Calculated properties

monoclinic Ca<sub>2</sub>MnAlO<sub>5</sub> (space group Cm) / r²SCAN / average DOS within approximately ±0.4 eV of the Fermi level 0.072 states/eV per atom / spin polarisation in the vicinity of the Fermi level 100 % / largest local magnetic moment (spin contribution) 3.471 μ_B